Calculated properties

Q: What does HSE06 hybrid DFT give for the (110) face of InN4Sc2Y (#74) (6.9 Å thin film)?
A: The calculated band gap is 2.25 eV.

Q: What does HSE06 hybrid DFT give for the (0001) surface of Ir3Al4 (R-3m) (6.7 Å film)?
A: The calculated band gap is 0.00 eV.

Q: What does mTASK give for a (110) slab of HfInPd2 (roughly 10 Å in thickness, outermost In sites occupied by Sn)?
A: The calculated band gap is 0.00 eV.

Q: What does DFT (PBEsol) give for AsGa8NP4Sb2 (#8)?
A: The calculated band gap is 0.00 eV.

Task: estimate the r²SCAN+D3(BJ) result for Rb2NaAs (P63/mmc).
Answer: calculated band gap 0.47 eV

Task: estimate the HISS result for CuAuAg7 (P312).
Answer: calculated band gap 0.00 eV

Experimentally, bulk LaRuSn3 (Pr3Rh4Sn13 type, Pm-3n) has a band gap of 0 eV (a metal, no gap).
Q: What does HSE06 hybrid DFT give for the (100) face of LaRuSn3 (#107) (9.5 Å thin film)?
A: The calculated band gap is 0.00 eV.

Task: estimate the r²SCAN+D3(BJ)+SOC result for the (10-10) face of Bi2Hg (#164) (3.9 Å thin film).
Answer: calculated band gap 0.00 eV

Task: estimate the HSE06 hybrid DFT result for CGeSi4Sn2 (#8).
Answer: calculated band gap 0.00 eV

As measured, CeGe2Ni2 (I4/mmm) has a band gap of 0 eV (a metal, no gap).
Task: estimate the DFT (PBEsol) result for CeGe2Ni2 (#139).
Answer: calculated band gap 0.00 eV

Task: estimate the HSE06 hybrid DFT result for C2PbSnTi4 (#10).
Answer: calculated band gap 0.00 eV

Q: What does HISS give for MnPrSi (#129)?
A: The calculated band gap is 0.00 eV.

Q: What does HSE06+D3 give for PtS8Sn3 (#166)?
A: The calculated band gap is 2.04 eV.

Task: estimate the rev-vdW-DF2 result for AsSiTe2Zr2 (#115).
Answer: calculated band gap 0.00 eV

Task: estimate the DFT-LDA result for the (11-20) face of AlCOY (#166) (8.6 Å thin film).
Answer: calculated band gap 0.74 eV

Task: estimate the DFT-LDA result for the (001) face of Ge3Sc (#63) (5.7 Å thin film).
Answer: calculated band gap 0.00 eV

Q: What does HSEsol give for the (100) face of CdMgSSe (#31) (10.4 Å thin film)?
A: The calculated band gap is 3.00 eV.

Task: estimate the HISS result for C2KRb (#62).
Answer: calculated band gap 5.64 eV

Task: estimate the HSE06 hybrid DFT result for the (110) surface of CoNi4 (I4/m) (3.9 Å film).
Answer: calculated band gap 0.00 eV

Task: estimate the PBE0-1/3 result for As2Ca4ClI (#12).
Answer: calculated band gap 3.44 eV

Q: What does HSE06 hybrid DFT give for a (100) slab of Ni2Sb2Y (ca. 9 Å thick, in the ordered crystal's own setting)?
A: The calculated band gap is 0.00 eV.

Q: What does r²SCAN-L give for the (101) face of NiRh4 (#87) (9.4 Å thin film)?
A: The calculated band gap is 0.00 eV.

Task: estimate the DFT-LDA result for a 2D sheet of Br3CaTl (#11) (2L).
Answer: calculated band gap 3.56 eV

Task: estimate the HSE06 hybrid DFT result for Al4Co5NiTa2 (#139).
Answer: calculated band gap 0.00 eV